Computed values

Hf₄Co₇Si₆ (Im-3m), gold dopant on a cobalt site (AuCo) (6-fold site), sublattice concentration 1/14 / DFT-PBEsol / energy of substitution 1.22 eV
NiAs-type PtSn (P63/mmc), Co substituting for Sn, 1 in 16 / DFT-r2SCAN / energy of substitution 1.90 eV
cubic magnesium dioxide, silver dopant on a magnesium site (AgMg), sublattice concentration 1/16 / OFR2 (remark: doubtful: it includes the strain energy of another functional's geometry) / energy of substitution 6.32 eV
Sc8As3SeS4 (R-3m), Sn substituting for As, 1 in 6 / DFT-r2SCAN / energy of substitution 2.48 eV
In₃Sn (P4/mmm), lead dopant on a tin site (PbSn), sublattice concentration 1/8 / PET-OMat-S (machine-learned potential) (remark: doubtful) / energy of substitution 0.00 eV
γ-molybdenum monocarbide, antimony dopant on a molybdenum site (SbMo), sublattice concentration 1/18 / MACE-MPA-0 (machine-learned potential) / energy of substitution 4.98 eV
CsCl-type CoGa, iron dopant on a gallium site (FeGa), sublattice concentration 1/16 / DFT-PBEsol / energy of substitution 0.63 eV
ordered NbAs₀.₅P₀.₅ (C2), bismuth dopant on a phosphorus site (BiP) (site 2 of 2), sublattice concentration 1/9 / DFT-HSE06 (remark: doubtful: it includes the strain energy of another functional's geometry) / energy of substitution 3.66 eV
ZrPd₅Zn₄ (P4/mmm), mercury dopant on a zinc site (HgZn) (site 2 of 2), sublattice concentration 1/16 / r2SCAN+SOC (remark: doubtful: it includes the strain energy of another functional's geometry) / energy of substitution 1.05 eV
Mn₂FeTaO₆ (R3), silver dopant on a manganese site (AgMn) (site 1 of 2), sublattice concentration 1/8 / r2SCAN+rVV10 (remark: doubtful: it includes the strain energy of another functional's geometry) / energy of substitution 3.53 eV
CuO (P42/mmc), Ag substituting for Cu, 1 in 16 / MACE-MPA-0 (machine-learned potential) / energy of substitution 1.00 eV
Au₃Ag₃Al₂ (P-62m), mercury dopant on a gold site (HgAu), sublattice concentration 1/9 / PET-OMAD-S (machine-learned potential) / energy of substitution 0.81 eV